First-principles data

La3HF2Cl6 (space group Cm); vdW-DF2; energy of mixing from LaHCl2 and LaFCl2 in the R3m structure -0.178 meV/atom